First-principles data

LDA run on (001)-oriented Zr surface in Fm-3m, t_film = 6.7 Å finished: density of states within about 0.2 eV of the Fermi level = 1.896 states/eV per atom